First-principles data

compound; system; theory; remark; log10(r_net / s⁻¹) per site at 250 °C, competing reactions neglected; log10(r_net / s⁻¹) per site at 400 °C, competing reactions neglected; log10(r_net / s⁻¹) per site at 550 °C, competing reactions neglected
amorphous SiO2 with 4.1×10¹⁴ OH/cm²; "reaction O-[C5H15N2Si]* + MoCl5 → O-MoCl4* + [C5H15N2Si]Cl at a full inhibitor layer of tris(dimethylamino)(methyl)silane (bound by SiMe(NMe2)3 + H* → SiC5H15N2* + C2H7N; 1.4 per nm²), 10 Pa gas pressure, 1.45 nm² cell"; transition-state theory on HSE06-D3(BJ)//r²SCAN+rVV10; "not checked against measurements; its electronic state is in doubt; one patch of a glass that a learned potential made; the adsorbed precursor is ionized, so this holds only at about one per cell; the slab has a lower form; with estimated vibrations"; -13.1; -10.3; -8.5